Calculated properties

Within r2SCAN+rVV10, Pm2GeCl2 [R-3m] is found to have an electron density of states mass of 1.4 m_e, an effective density of conduction states at 300 K of 4.3e+19 per cm³, a distance to the next conduction band of 2.06 eV, a hole mass of 1.0 m_e, a hole density of states mass of 2.3 m_e and an effective density of valence states at 300 K of 8.9e+19 per cm³.
C2Hf3Sn MAX phase was studied in r²SCAN, where its absorption of a small sphere in water (400 to 700 nm) equals 15 μm²/μm³ and its absorption of a small sphere in water (700 to 1350 nm) equals 5.7 μm²/μm³.
Within r²SCAN, orthorhombic Ga3GeZr4 [Pmm2, orthorhombic] (remark: metallic, and in good metals electrons carry most of the heat) is found to have a bulk over shear modulus of 1.57, a longitudinal sound speed of 5.75 km/s, a transverse sound speed of 3.38 km/s, a mean sound speed of 3.74 km/s, a Debye temperature of 417 K and a minimum lattice thermal conductivity of 0.97 W/(m K).
Within r²SCAN, rhombohedral Ag2Al7LaY2 [R-3m, rhombohedral] is found to have an interband ε2 (0.5 eV) of 43, an interband ε2 (0.75 eV) of 25, an interband ε2 (1 eV) of 26, an interband ε2 (1.25 eV) of 30, an interband ε2 (1.5 eV) of 29 and an interband ε2 (2 eV) of 26.